## Hf$_{2}$Nb$_{2}$C$_{3}$ (R$\bar{3}$m), neutral vacancy on the carbon sublattice (V$_\text{C}$)
r2SCAN results
change of the net moment by a vacancy: 0.00 μB

## BaPd$_{2}$Sb$_{2}$ (P4/nmm), neutral vacancy on the antimony sublattice (V$_\text{Sb}$)
r2SCAN results
change of the net moment by a vacancy: 0.00 μB